vdW-DF-C09 predicts that a phosphorus-on-oxygen substitution (P_{O}) (next to 2 Ca and 4 Sr) in ordered Sr0.5Ca0.5O (P4/mmm) (on 1 of 16 sublattice sites) has a M_tot per cell of 1 μB and a maximum local spin moment of 0.542 μB.
HSE06+D3(BJ) predicts that a zirconium-on-scandium substitution (Zr_{Sc}) in ScSCl (Pmmn) (on 1 of 8 sublattice sites) has a calculated maximum gap around the Fermi energy of 2.643 eV and a calculated occupied-unoccupied gap of 0.000 eV.
PBEsol predicts that CoCrNb2 (P4/mmm) has an average DOS within approximately ±0.4 eV of the Fermi level of 0.985 states/eV per atom, a modulus of rigidity (Hill average) of 58.03 GPa, a VRH-averaged elastic modulus E of 160.3 GPa, an elastic modulus C11 of 345.5 GPa, an elastic modulus C12 of 179.9 GPa and an elastic modulus C13 of 154.0 GPa.
LDA gives a (010) slab of RuWNb2O8 (Cmmm) (3.4 Å thick film) (remark: doubtful: a missing or small moment may come from starting with too little spin, or none) an average DOS within approximately ±0.2 eV of the Fermi level of 1.038 states/eV per atom.